First-principles data

t-zirconium oxide(100) surface, 9.0 Å film; HSE06@PBE; electron affinity 1.44 eV [experiment: ZrO2 (phase not stated): electron affinity = 2.07 eV]
GeSb2Se4 (R3m), ultrathin sheet, 1 layer; HSEsol (remark: doubtful); electron affinity 4.79 eV
Pd2GeSi (P21/m); DFT-PBEsol; volume 15.2 Å³ per atom
BaCdPF (P4/nmm), (100) surface, 8.6 Å film; DFT-PBEsol; mean distance to the nearest neighbour 2.552 Å; distance between the film's outermost nuclei 6.484 Å; shortest distance between two atoms 2.485 Å
Al5CuNi4 (C2/m); SevenNet-0 (machine-learned potential); transverse speed of sound in a polycrystal 2.863 km/s; elastic Debye temperature 405.0 K
delafossite LaCuO2 (R-3m), (11-20) surface, 5.7 Å film; SevenNet-0 (machine-learned potential); surface energy 0.70 J/m²
TaNbV2P4 (Cm); DFT-PBEsol; mean distance from Nb to its 6 nearest neighbours 2.488 Å; mean distance from V to its 6 nearest neighbours 2.420 Å
MgCdZn3Se5(11-20) surface (R3m), 4.1 Å film; DFT-PBEsol; ionization potential 5.96 eV
TiWGe2Si2(110) surface (F222), 6.2 Å film; DFT (r2SCAN); density of states within about 0.2 eV of the Fermi level 0.527 states/eV per atom
In3Al3As2PBi3 (Cm); r2SCAN+rVV10; shear modulus (Hill average) 26.30 GPa; Young's modulus (Hill average) 67.79 GPa; highest zone-centre vibration of the computed cell 401.5 cm⁻¹; energy of mixing from InAlAsBi and InAlPBi in the R3m structure -0.305 meV/atom; Poisson's ratio (Hill average) 0.288; longitudinal speed of sound in a polycrystal 3.903 km/s
NbWSTe3 (P3m1); r2SCAN+rVV10; lattice constant a 3.497 Å; lattice constant c 13.79 Å
MgO (F-43m); DFT (LDA); shear modulus (Hill average) 47.23 GPa; Young's modulus (Hill average) 126.6 GPa; elastic constant C11 158.1 GPa; elastic constant C12 118.8 GPa; elastic constant C44 83.71 GPa [experiment: MgO (cubic, Fm-3m): Young's modulus = 320 GPa; MgO (periclase, Fm-3m): shear modulus = 130.3 GPa (298 K, isotropic average)]
calcium boride (CaB6) (Pm-3m), (110) facet, 5.8 Å film; DFT (r2SCAN); surface energy 3.05 J/m²
bismuth oxyselenide (Bi2O2Se) (I4/mmm), neutral vacant O site, 25-atom cell; DFT-PBEsol; calculated gap between filled and empty levels 0.584 eV
CSi2(110) surface (Imma), 3.8 Å film; DFT-PBE; work function 4.76 eV
GeSiO4(100) surface (Cmmm), 6.1 Å film; DFT-PBEsol; surface energy 1.03 J/m²
Bi8TeSe3 (P3m1); PBE+D3(BJ); density of states within about 0.4 eV of the Fermi level 0.439 states/eV per atom
Pb4SnSe4Te(11-20) surface (R3m), 8.7 Å film; DFT-PBEsol; electron affinity 3.82 eV
FeSn2 (I4/mcm), (101) surface, 10.2 Å film; DFT (r2SCAN) (remark: not the ground state; doubtful: it includes the strain energy of another functional's geometry); surface energy 0.66 J/m²
Mg3Au(0001) surface (P63/mmc), 17.2 Å film; EAM (force field); surface energy 0.31 J/m²
In2NP (R3m); DFT-PBEsol (remark: doubtful); density of states within about 0.4 eV of the Fermi level 0.110 states/eV per atom
Zr2SnSiO8 (I-4m2); DFT-PBE; mean electron mass 0.71 electron masses
delta-MoN (P63mc), neutral Mo vacancy (site 1 of 2), 32-atom cell; DFT-PBEsol; density of states within about 0.4 eV of the Fermi level 0.429 states/eV per atom
Nb2CN(11-20) surface (R-3m), 9.4 Å film; DFT-PBE (remark: doubtful: it includes the strain energy of another functional's geometry); surface energy 2.59 J/m²